Hf₃N₄H [P4mm] / r²SCAN / density: 11.09 g/cm³ / energy above competing phases: 140 meV/atom / cohesive energy: 6.58 eV/atom / states at Fermi level: 0.12 per eV per atom